Within MACE-MPA-0 (machine-learned potential), Ba4InNbO8 [C2/m] (at 3 GPa) is found to have a volume of 16.8 Å³/atom.